When SiC (polytype 4H, dopant Al, dopant concentration 10^18.34/cm³, growth temp. 1500 °C, anion share 1) is calculated with r2SCAN, the log10 of the holes per cm³ is 17.71 and the supersaturation is -1.05 eV.